| Compound | Case | Functional | Remark | Shortest Zr–O bond length [Å] | Largest bond length d(Zr–O) [Å] | Bond length between surface Zr and adsorbate S [Å] |
|---|---|---|---|---|---|---|
| hydroxylated m-ZrO<sub>2</sub>(-111) at a bridging OH coverage of 4.5 nm⁻² | surface Zr atom (bonded to 6 O, and to S of the adsorbate; 1.2 Å below the adsorbate-free surface's top heavy atom) beside reacted HexSH (split into C6H13S (on Zr) and H (on O)), coverage = 0.75/nm2 | r2SCAN+rVV10 | other products may be lower | 2.09 | 2.27 | 2.66 |